Calculated properties

In4BeTl2F8 (space group P-4n2)
functional: r²SCAN+rVV10
atomic volume: 21.0 Å3/atom

Fm-3m LiBr(100) on Fm-3m PbS(100)
functional: r²SCAN+rVV10 with HSE06 band edges
hole barrier from LiBr into PbS: -2.59 eV
electron barrier from PbS into LiBr: 3.10 eV

BeO(10-10)/Cs2O(0001), coincidence cell 2
functional: r²SCAN+rVV10
work of separation: 0.263 J/m²
shortest distance across the interface: 3.22 Å
interface dipole (ID): 0.428 eV

MgB2(10-10)/orthorhombic SrZrO3(001)
functional: r²SCAN+rVV10
remark: this method failed a lab check: work of separation
work of separation: 2.50 J/m²